Computed values

Compound, Space group, Functional, Result
Ca₇La₂Os, No. 166, r2SCAN, mean atomic volume 42 Å3/atom
Cs₂MgH₄, No. 139, r2SCAN, mass density 3.57 g/cc; formation energy ΔE_cp relative to the most competing phases 6 meV/atom; cohesive energy 2.10 eV/atom
Cs₂RbInO₃, No. 12, r2SCAN+rVV10, mean atomic volume 24 Å3/atom
Cs₂MgAs₂, No. 63, HSEsol, calculated energy gap 0.9 eV
Zr₂Bi, No. 59, PBE, bulk modulus B 96 GPa
CrMnGaC, No. 160, r2SCAN, calculated energy gap 0.0 eV
BaZnSi, No. 194, r2SCAN, bulk modulus B 48 GPa
KCd₂InSn, No. 129, r2SCAN, mass density 5.71 g/cc; cohesive energy 1.91 eV/atom; electronic DOS g(E_F) 0.41 per eV per atom